At the r2SCAN on HSE06 geometries level, C on Si's site next to interstitial K in α-quartz SiO2 (space group P3221) (charge 0, spin 1/2, about C1 symmetry, nucleus: Si with 4 O at 1.59 to 1.64 Å, 2.74 Å from the atom with the most spin) (remark: the isotropic part lacks core polarization) shows a ²⁹Si isotropic hf coupling (A_xx + A_yy + A_zz)/3 of -10.6 MHz and a ²⁹Si anisotropic hyperfine parameter b (with A∥ = a + 2b) of -1.67 MHz.
At the PBEsol on HSE06 geometries level, a missing O atom neighboring Hf on the Al site in sapphire (aluminum oxide) (charge 0, spin 1/2, about C1 symmetry, nucleus: Al with 5 O at 1.85 to 2.00 Å, 3.15 Å from the atom with the most spin) (remark: the isotropic part lacks core polarization) shows an a_iso(²⁷Al) of -35.5 MHz and a ²⁷Al anisotropic hyperfine constant b (A∥ = a + 2b) of -1.29 MHz.
According to r2SCAN+rVV10, polar o-HfO₂ with 6.25% of the cations replaced by Y and 1.56% of the O sites left vacant as compensation (Hf₃₀Y₂O₆₃ SQS (one configuration), (111) film strained biaxially by -1%, collective polarization reversal, anions crossing the cation planes, Pbcm-mediated) has a mean anion–cation relative displacement of 0.690 angstrom and an effective charge of an anion over its travel of -2.03 e.
According to DD-RSH-CAM, an interstitial Ni atom in 2H-molybdenum ditelluride (space group P6₃/mmc, No. 194) has a nearest-neighbor Ni-Te distance (charge state +2) of 2.74 angstrom and a nearest-neighbor Ni-Te distance (charge state +1) of 2.51 angstrom.
According to HSE06, La on the Zr site neighboring La on the Hf site in ordered Hf₀.₅Zr₀.₅O₂ (space group Pc, No. 7) (polar orthorhombic phase, Hf and Zr in alternate (001) planes, charge -1, spin 1/2, about C1 symmetry, nucleus: La with 8 O at 2.21 to 3.02 Å, part of the defect, 4.71 Å from the atom with the most spin) (remark: this charge is never the stable one; the defect's images may have set the spin's place; the isotropic part lacks core polarization) has an isotropic hyperfine constant a_iso of ¹³⁹La of 28.8 MHz and a ¹³⁹La dipolar hyperfine term A_dip (A∥ = A_iso + 2A_dip) of 15.0 MHz.
According to r2SCAN+rVV10 on rescaled r2SCAN geometries, an interstitial Ar atom in pentatitanium trisilicide (Ti₅Si₃) (space group P6₃/mcm, No. 193) (most favorable site, Ar coordination: 6 Ti, reference state: Ar(g)) (remark: not checked against measurements) has a solution energy E_sol excluding zero-point energy of 4.66 eV and an energy of solution corrected for zero-point vibrations using r2SCAN frequencies of 4.70 eV.
At the r2SCAN ΔSCF level, an In atom (with a share of the trapped electrons; neighbours O at 2.10, 2.14, 2.15 and 2.24 Å; nearest metal Zn at 2.85 Å; 4.5 Å from the defect) at interstitial H (charge -1; as a hydroxyl; nearest metals In at 2.6 Å, Zn at 2.6 Å, Zn at 2.6 Å, In at 2.7 Å and In at 2.8 Å) in amorphous indium gallium zinc oxide with an atomic ratio of In:Ga:Zn = 2:1:2 (remark: not checked against measurements; a learned potential made the glass; it may ionize in a larger cell; metals trap two of the electrons, and in HSE06 such forms are almost never as stable as charge +1; without the cell's charged background, about 0.2 eV higher per unit of positive charge) shows an In 3d core-level binding energy shift relative to the In average in the defect-free film of -0.95 eV.
According to r²SCAN, P substituting for Ni in amorphous Ni₅₀Ta₅₀ (averaged over sites) (remark: a learned potential made the glass) has a net atomic charge of P from Bader analysis of -1.19 e, a Bader volume of P of 15.4 Å³, a μ(P) of 0 μ_B and a shortest interatomic distance from P of 2.25 angstrom.